Computed values

We ran HSE06 on r2SCAN geometries on an O atom (bonded to 4 In; 3.26 Å from the defect) at an O vacancy (charge 0; the missing O was bonded to 4 In; nearest metals In at 2.0 Å, In at 2.1 Å, In at 2.5 Å, In at 2.5 Å and Ga at 3.5 Å) in low-density a-InGaZnO4 model with ρ = 5.53 g·cm⁻³ (remark: such values missed their lab check; a learned potential made the glass) and found that its ¹⁷O NMR quadrupolar coupling parameter C_Q is -2.72 MHz.